crystal	space group	system	functional	result	experiment
NiPdAu2Sb8	I4/mmm	-	HSE	formation energy -0.03 eV per atom	-
cuprite (Cu2O)	-	-1.5% biaxial strain in the (111) plane	LDA (VWN)	calculated energy band gap 0.51 eV	unstrained Cu2O (Pn-3m): band gap 2.2 eV (0 K)
HfZr3CN3	Pm-3m	-	PET-OMAD-S (machine-learned potential)	v_L (polycrystal) 6.987 km s⁻¹; shear sound speed (polycrystalline) 4.071 km s⁻¹; Debye characteristic temperature from elastic data 589.0 K	-
ZnYSn2	P4/mmm	-	r²SCAN	crystallographic density D_x 7.003 g/cc; mean distance to the closest neighbouring atom 3.176 Å; lattice parameter a 4.610 Å; length of lattice vector c 4.370 Å; average Zn-site bond length (12 nearest neighbors) 3.204 Å	-
K2AuCuSe2	C2/m	-	r²SCAN+D3(BJ)-ATM	calculated smallest valence-to-conduction band gap at the same k-point 1.674 eV	-
CaLaNO	R3m	on the lattice of SrLaNO	DD-RSH-CAM	calculated smallest valence-to-conduction band gap at the same k-point 3.739 eV	-
ordered Sc0.25Al0.75N	P3m1	-	evGW0@PBEsol	calculated energy band gap 4.69 eV	-
Li2NaInCl6	R3	-0.8% biaxial strain in the (10-10) plane	HSE	length of lattice vector c 17.94 Å; crystallographic density D_x 2.729 g/cc; mean distance to the closest neighbouring atom 2.516 Å; minimum first-shell distance around Na 2.707 Å; maximum first-shell bond length around sodium 2.894 Å; out-of-plane strain ε_⊥ for the (10-10) orientation 0.663 %	-